Computed values

1. Cu5SnSi (P4/mmm): PBEsol formation energy 0.0 eV/atom
2. half-Heusler ErNiBi: PET-OMat-S (machine-learned potential) longitudinal speed of sound in a polycrystal 3.800 km/s, transverse speed of sound in a polycrystal 2.238 km/s, elastic Debye temperature 262.3 K
3. γ-glycine (C2H5NO2), at 1 GPa: HSE06+D3 (remark: doubtful) hole mass (harmonic mean over directions) 5.178 m_e
4. ordered Hf0.5Ti0.5SnS4 (C2/m), +3.6% biaxial strain in the (001) plane: r2SCAN energy relative to the unstrained cell 17.54 meV/atom, mean in-plane stress, positive in tension 3.316 GPa